DFT results

monoclinic HfO2, Cr_i diffusion, path: the lowest for long-range travel along one line, charge +3 by DFT (r2SCAN) (remark: a rival form or path lies close; not checked against measurements) → migration volume ΔVm = ∂Em/∂P 8.4 Å³
4H-SiC, diffusion of the S_Si-V_Si complex, path: the lowest for long-range travel within one plane, charge -2 by DFT (r2SCAN) (remark: a rival form or path lies close; not checked against measurements) → migration volume ΔVm = ∂Em/∂P 1.1 Å³, slope of migration energy vs. tensile biaxial strain in the (001) plane -60 meV/%, minimum strain derivative of the migration barrier over orientations, uniaxial stress along [100] (tensile strain positive) -77 meV/%, (∂Em/∂ε)_max over orientations, uniaxial stress along [100], tension positive 56 meV/%
monoclinic ZrO2, diffusion of the Sn_Zr-V_Zr complex, path: the lowest for long-range travel along one line, charge -4 by DFT (r2SCAN) (remark: a rival form or path lies close; not checked against measurements) → migration volume ΔVm = ∂Em/∂P -3.8 Å³, slope of migration energy vs. tensile biaxial strain in the (001) plane -44 meV/%, strain derivative of the migration barrier for uniaxial stress along [100] (tensile strain positive) 32 meV/%
face-centered cubic Al, diffusion of the Sn_Al-V_Al complex, path: the lowest for long-range travel by RPBE (remark: the same calculation in PBEsol missed its lab check) → migration volume ΔVm = ∂Em/∂P 4.0 Å³, biaxial strain sensitivity of the activation energy for migration, (111) plane, tension positive, signed minimum over orientations -29 meV/%, strain derivative of the migration barrier for biaxial strain in the (111) plane (tensile positive), maximum over orientations -12 meV/%, minimum strain derivative of the migration barrier over orientations, uniaxial stress along [100] (tensile strain positive) -42 meV/%, (∂Em/∂ε)_max over orientations, uniaxial stress along [100], tension positive 21 meV/%
ZB GaAs, Si_i diffusion, path: the lowest for long-range travel, charge +2 by DFT (r2SCAN) (remark: this method missed its lab check) → migration volume ΔVm = ∂Em/∂P 4.6 Å³, biaxial strain sensitivity of the activation energy for migration, (001) plane, tension positive, signed minimum over orientations -41 meV/%, strain derivative of the migration barrier for biaxial strain in the (001) plane (tensile positive), maximum over orientations 11 meV/%, minimum strain derivative of the migration barrier over orientations, uniaxial stress along [110] (tensile strain positive) -101 meV/%, (∂Em/∂ε)_max over orientations, uniaxial stress along [110], tension positive 60 meV/%
HfZrO4 in Pc, Cu_i diffusion, an ordered alloy, path: the lowest for long-range travel along one line, charge +2 by hybrid DFT (HSE06) (remark: a rival form or path lies close; not checked against measurements) → migration volume ΔVm = ∂Em/∂P 2.2 Å³
wurtzite AlN, diffusion of the O_N-V_N complex, path: the lowest for long-range travel within one plane, charge +2 by DD-r2SCAN (remark: the pair may not be bound; a rival form or path lies close; not checked against measurements) → migration volume ΔVm = ∂Em/∂P 2.2 Å³, slope of migration energy vs. tensile biaxial strain in the (001) plane -58 meV/%, minimum strain derivative of the migration barrier over orientations, uniaxial stress along [100] (tensile strain positive) -71 meV/%, (∂Em/∂ε)_max over orientations, uniaxial stress along [100], tension positive 80 meV/%
rocksalt TiC, diffusion of the B_C-V_C complex, path: the lowest for long-range travel by RPBE (remark: a rival form or path lies close; not checked against measurements) → migration volume ΔVm = ∂Em/∂P 4.8 Å³, biaxial strain sensitivity of the activation energy for migration, (001) plane, tension positive, signed minimum over orientations -166 meV/%, strain derivative of the migration barrier for biaxial strain in the (001) plane (tensile positive), maximum over orientations -69 meV/%, minimum strain derivative of the migration barrier over orientations, uniaxial stress along [100] (tensile strain positive) -75 meV/%, (∂Em/∂ε)_max over orientations, uniaxial stress along [100], tension positive 3 meV/%
zinc-blende InP in F-43m, Si migration by the interstitial mechanism, path: the lowest for long-range travel, charge +2 by hybrid DFT (HSE06) (remark: a rival form or path lies close; the same calculation in r2SCAN missed its lab check) → migration volume ΔVm = ∂Em/∂P 9.2 Å³, biaxial strain sensitivity of the activation energy for migration, (001) plane, tension positive, signed minimum over orientations -67 meV/%, strain derivative of the migration barrier for biaxial strain in the (001) plane (tensile positive), maximum over orientations -4 meV/%, minimum strain derivative of the migration barrier over orientations, uniaxial stress along [110] (tensile strain positive) -68 meV/%, (∂Em/∂ε)_max over orientations, uniaxial stress along [110], tension positive 63 meV/%
hexagonal La2O3, In_i diffusion, path: the lowest for long-range travel within one plane, charge +1 by DFT (r2SCAN) (remark: a rival form or path lies close; not checked against measurements) → migration volume ΔVm = ∂Em/∂P 19.9 Å³, slope of migration energy vs. tensile biaxial strain in the (001) plane 189 meV/%, minimum strain derivative of the migration barrier over orientations, uniaxial stress along [100] (tensile strain positive) -4 meV/%, (∂Em/∂ε)_max over orientations, uniaxial stress along [100], tension positive 117 meV/%
face-centered cubic Au, diffusion of the Cu_Au-V_Au complex, path: the lowest for long-range travel by DFT-PBEsol (remark: a rival form or path lies close; this method missed its lab check) → migration volume ΔVm = ∂Em/∂P 2.9 Å³, biaxial strain sensitivity of the activation energy for migration, (111) plane, tension positive, signed minimum over orientations -27 meV/%, strain derivative of the migration barrier for biaxial strain in the (111) plane (tensile positive), maximum over orientations -13 meV/%, minimum strain derivative of the migration barrier over orientations, uniaxial stress along [100] (tensile strain positive) -40 meV/%, (∂Em/∂ε)_max over orientations, uniaxial stress along [100], tension positive 17 meV/%
C54-TiSi2, diffusion of the Ag_Ti-V_Ti complex, path: the lowest for long-range travel along one line by RPBE (remark: a rival form or path lies close; not checked against measurements) → migration volume ΔVm = ∂Em/∂P 9.0 Å³, slope of migration energy vs. tensile biaxial strain in the (001) plane -124 meV/%, strain derivative of the migration barrier for uniaxial stress along [100] (tensile strain positive) -73 meV/%
hcp Ru in P63/mmc, Co migration by the vacancy mechanism, path: the lowest for long-range travel, on Ru's site, paired with a vacancy of Ru by RPBE (remark: a rival form or path lies close; the same calculation in PBEsol missed its lab check) → migration volume ΔVm = ∂Em/∂P 2.0 Å³, slope of migration energy vs. tensile biaxial strain in the (001) plane -68 meV/%, minimum strain derivative of the migration barrier over orientations, uniaxial stress along [100] (tensile strain positive) -47 meV/%, (∂Em/∂ε)_max over orientations, uniaxial stress along [100], tension positive 14 meV/%
β-Si3N4 in P6_3/m, diffusion of the S_N-V_N complex, path: the lowest for long-range travel, charge +2 by hybrid DFT (HSE06) (remark: a rival form or path lies close; not checked against measurements) → migration volume ΔVm = ∂Em/∂P 2.2 Å³, slope of migration energy vs. tensile biaxial strain in the (001) plane -219 meV/%, minimum strain derivative of the migration barrier over orientations, uniaxial stress along [100] (tensile strain positive) -251 meV/%, (∂Em/∂ε)_max over orientations, uniaxial stress along [100], tension positive 150 meV/%
Cu in Fm-3m, Nb migration by the vacancy mechanism, path: the lowest for long-range travel, on Cu's site, paired with a vacancy of Cu by DFT (r2SCAN) (remark: a rival form or path lies close; the same calculation in PBEsol missed its lab check) → migration volume ΔVm = ∂Em/∂P 2.3 Å³, biaxial strain sensitivity of the activation energy for migration, (111) plane, tension positive, signed minimum over orientations -43 meV/%, strain derivative of the migration barrier for biaxial strain in the (111) plane (tensile positive), maximum over orientations -17 meV/%, minimum strain derivative of the migration barrier over orientations, uniaxial stress along [100] (tensile strain positive) -65 meV/%, (∂Em/∂ε)_max over orientations, uniaxial stress along [100], tension positive 42 meV/%
fcc Rh, diffusion of the Ge_Rh-V_Rh complex, path: the lowest for long-range travel by RPBE (remark: the same calculation in PBEsol missed its lab check) → migration volume ΔVm = ∂Em/∂P 2.7 Å³, biaxial strain sensitivity of the activation energy for migration, (111) plane, tension positive, signed minimum over orientations -80 meV/%, strain derivative of the migration barrier for biaxial strain in the (111) plane (tensile positive), maximum over orientations -21 meV/%, minimum strain derivative of the migration barrier over orientations, uniaxial stress along [100] (tensile strain positive) -89 meV/%, (∂Em/∂ε)_max over orientations, uniaxial stress along [100], tension positive 20 meV/%
hexagonal GaN, S_i diffusion, path: the lowest for long-range travel within one plane, charge 0 by DFT-PBEsol (remark: a rival form or path lies close; not checked against measurements) → migration volume ΔVm = ∂Em/∂P -0.5 Å³, slope of migration energy vs. tensile biaxial strain in the (001) plane -21 meV/%, minimum strain derivative of the migration barrier over orientations, uniaxial stress along [100] (tensile strain positive) -40 meV/%, (∂Em/∂ε)_max over orientations, uniaxial stress along [100], tension positive 59 meV/%
C in Fd-3m, Ga_i diffusion, path: the lowest for long-range travel along one line, charge +1 by DFT-PBEsol (remark: a rival form or path lies close; the same calculation in r2SCAN missed its lab check) → migration volume ΔVm = ∂Em/∂P -0.3 Å³, biaxial strain sensitivity of the activation energy for migration, (001) plane, tension positive, signed minimum over orientations -79 meV/%, strain derivative of the migration barrier for biaxial strain in the (001) plane (tensile positive), maximum over orientations 61 meV/%, minimum strain derivative of the migration barrier over orientations, uniaxial stress along [110] (tensile strain positive) -454 meV/%, (∂Em/∂ε)_max over orientations, uniaxial stress along [110], tension positive 376 meV/%
Ta in Im-3m, Ru migration by the vacancy mechanism, path: the lowest for long-range travel, on Ta's site, paired with a vacancy of Ta by DFT (r2SCAN) (remark: the same calculation in PBEsol missed its lab check) → migration volume ΔVm = ∂Em/∂P 1.7 Å³, biaxial strain sensitivity of the activation energy for migration, (110) plane, tension positive, signed minimum over orientations -33 meV/%, strain derivative of the migration barrier for biaxial strain in the (110) plane (tensile positive), maximum over orientations -7 meV/%, strain derivative of the migration barrier for uniaxial stress along [100] (tensile strain positive) -5 meV/%
Mo in Im-3m, diffusion of the Cu_Mo-V_Mo complex, path: the lowest for long-range travel by RPBE (remark: the same calculation in PBEsol missed its lab check) → migration volume ΔVm = ∂Em/∂P -0.3 Å³, biaxial strain sensitivity of the activation energy for migration, (110) plane, tension positive, signed minimum over orientations -40 meV/%, strain derivative of the migration barrier for biaxial strain in the (110) plane (tensile positive), maximum over orientations 42 meV/%, minimum strain derivative of the migration barrier over orientations, uniaxial stress along [100] (tensile strain positive) -15 meV/%, (∂Em/∂ε)_max over orientations, uniaxial stress along [100], tension positive 11 meV/%
diamond cubic Si in Fd-3m, Sn_i diffusion, path: the lowest for long-range travel, charge +2 by hybrid DFT (HSE06) (remark: the same calculation in r2SCAN missed its lab check) → migration volume ΔVm = ∂Em/∂P -2.4 Å³, slope of migration energy vs. tensile biaxial strain in the (001) plane 19 meV/%, minimum strain derivative of the migration barrier over orientations, uniaxial stress along [110] (tensile strain positive) -28 meV/%, (∂Em/∂ε)_max over orientations, uniaxial stress along [110], tension positive 45 meV/%
anatase TiO2 in I41/amd, C migration by the vacancy mechanism, path: the lowest for long-range travel along one line, on O's site, paired with a vacancy of O, charge 0 by DFT-PBEsol (remark: a rival form or path lies close; not checked against measurements) → migration volume ΔVm = ∂Em/∂P 0.6 Å³, slope of migration energy vs. tensile biaxial strain in the (001) plane -29 meV/%, minimum strain derivative of the migration barrier over orientations, uniaxial stress along [100] (tensile strain positive) -60 meV/%, (∂Em/∂ε)_max over orientations, uniaxial stress along [100], tension positive 36 meV/%
3C-Ag, silver vacancy diffusion, path: a nearest-neighbour hop by DFT-PBEsol (remark: this method missed its lab check) → migration volume ΔVm = ∂Em/∂P 2.8 Å³, biaxial strain sensitivity of the activation energy for migration, (111) plane, tension positive, signed minimum over orientations -28 meV/%, strain derivative of the migration barrier for biaxial strain in the (111) plane (tensile positive), maximum over orientations -18 meV/%, minimum strain derivative of the migration barrier over orientations, uniaxial stress along [100] (tensile strain positive) -55 meV/%, (∂Em/∂ε)_max over orientations, uniaxial stress along [100], tension positive 23 meV/%
sapphire (Al2O3), Ga_i diffusion, path: the lowest for long-range travel, charge +3 by DFT (r2SCAN) (remark: a rival form or path lies close; not checked against measurements) → migration volume ΔVm = ∂Em/∂P 6.7 Å³, slope of migration energy vs. tensile biaxial strain in the (001) plane 54 meV/%, minimum strain derivative of the migration barrier over orientations, uniaxial stress along [100] (tensile strain positive) -15 meV/%, (∂Em/∂ε)_max over orientations, uniaxial stress along [100], tension positive 61 meV/%
diamond-cubic Ge in Fd-3m, Zr migration by the interstitial mechanism, path: the lowest for long-range travel, charge +2 by DFT-PBEsol (remark: the same calculation in r2SCAN missed its lab check) → migration volume ΔVm = ∂Em/∂P 12.3 Å³, slope of migration energy vs. tensile biaxial strain in the (001) plane -61 meV/%, minimum strain derivative of the migration barrier over orientations, uniaxial stress along [110] (tensile strain positive) -38 meV/%, (∂Em/∂ε)_max over orientations, uniaxial stress along [110], tension positive -21 meV/%
alpha-BeO, F_i diffusion, path: the lowest for long-range travel within one plane, charge -1 by DFT-PBEsol (remark: a rival form or path lies close; not checked against measurements) → migration volume ΔVm = ∂Em/∂P 1.6 Å³, slope of migration energy vs. tensile biaxial strain in the (001) plane 81 meV/%, minimum strain derivative of the migration barrier over orientations, uniaxial stress along [100] (tensile strain positive) 30 meV/%, (∂Em/∂ε)_max over orientations, uniaxial stress along [100], tension positive 30 meV/%
β-Ga2O3 in C2/m, diffusion of the F_O-V_O complex, path: the lowest for long-range travel along one line, charge +1 by hybrid DFT (HSE06) (remark: a rival form or path lies close; not checked against measurements) → migration volume ΔVm = ∂Em/∂P 4.2 Å³, slope of migration energy vs. tensile biaxial strain in the (001) plane -120 meV/%, strain derivative of the migration barrier for uniaxial stress along [100] (tensile strain positive) 116 meV/%
α-quartz SiO2 in P3_221, diffusion of the S_O-V_O complex, path: the lowest for long-range travel along one line, charge 0 by DFT (r2SCAN) (remark: a rival form or path lies close; not checked against measurements) → migration volume ΔVm = ∂Em/∂P -0.4 Å³, slope of migration energy vs. tensile biaxial strain in the (001) plane 34 meV/%, minimum strain derivative of the migration barrier over orientations, uniaxial stress along [100] (tensile strain positive) -48 meV/%, (∂Em/∂ε)_max over orientations, uniaxial stress along [100], tension positive 105 meV/%
alpha-Ti, N_i diffusion, path: the lowest for long-range travel by RPBE (remark: the same calculation in PBEsol missed its lab check) → migration volume ΔVm = ∂Em/∂P 2.5 Å³, slope of migration energy vs. tensile biaxial strain in the (001) plane -71 meV/%, minimum strain derivative of the migration barrier over orientations, uniaxial stress along [100] (tensile strain positive) -98 meV/%, (∂Em/∂ε)_max over orientations, uniaxial stress along [100], tension positive 16 meV/%
InGaZnO4 in P2/m, N_i diffusion, with its cations ordered, path: the lowest for long-range travel along one line, charge +3 by hybrid DFT (HSE06) (remark: a rival form or path lies close; not checked against measurements) → migration volume ΔVm = ∂Em/∂P -3.8 Å³, slope of migration energy vs. tensile biaxial strain in the (001) plane 70 meV/%, strain derivative of the migration barrier for uniaxial stress along [100] (tensile strain positive) 49 meV/%
zincblende GaP in F-43m, Cl_i diffusion, path: the lowest for long-range travel, charge +1 by DFT-PBEsol (remark: a rival form or path lies close; not checked against measurements) → migration volume ΔVm = ∂Em/∂P 3.3 Å³, biaxial strain sensitivity of the activation energy for migration, (001) plane, tension positive, signed minimum over orientations -44 meV/%, strain derivative of the migration barrier for biaxial strain in the (001) plane (tensile positive), maximum over orientations 29 meV/%, minimum strain derivative of the migration barrier over orientations, uniaxial stress along [110] (tensile strain positive) -27 meV/%, (∂Em/∂ε)_max over orientations, uniaxial stress along [110], tension positive 56 meV/%
bcc Nb, F_i diffusion, path: the lowest for long-range travel by DFT (r2SCAN) (remark: an unconfirmed saddle; the same calculation in PBEsol missed its lab check) → migration volume ΔVm = ∂Em/∂P 2.2 Å³, biaxial strain sensitivity of the activation energy for migration, (110) plane, tension positive, signed minimum over orientations -24 meV/%, strain derivative of the migration barrier for biaxial strain in the (110) plane (tensile positive), maximum over orientations 15 meV/%, minimum strain derivative of the migration barrier over orientations, uniaxial stress along [100] (tensile strain positive) -21 meV/%, (∂Em/∂ε)_max over orientations, uniaxial stress along [100], tension positive 20 meV/%